DFT results

alpha-SnO, nanosheet, 2-layer stack
functional: optB88-vdW
ionization potential: 4.6 eV
measured: SnO (P4/nmm): ionisation energy 4.65 eV (film, p-type, measured in air, photoelectron spectroscopy in air)

gallium telluride (GaTe), nanosheet
functional: PBE
ionization potential: 5.3 eV

tin oxide (SnO2), thin film exposing the (100) face, t ≈ 7 Å, outermost O atoms replaced with S
functional: r²SCAN+rVV10
ionization potential: 6.4 eV

hexagonal Na6SiTe (P-6m2), (11-20) surface, slab thickness = 10.6 Å
functional: PBE
ionization potential: 2.5 eV

In3AlGa2P3As3 (P31m), (10-10) surface, 12.3 Å film
functional: r²SCAN
ionization potential: 5.2 eV

tetragonal ordered Mg0.75Zn0.25O (P4/mmm), (1 1 0) surface, slab thickness = 6.4 Å
functional: PBE+D3(BJ)
ionization potential: 4.8 eV

Ga6TeS2Se3, nanosheet
functional: r²SCAN
remark: doubtful
ionization potential: 6.0 eV

trigonal Mg3SSe2 (P-3m1), (10-10) surface, slab thickness = 13.1 Å
functional: LDA
ionization potential: 4.6 eV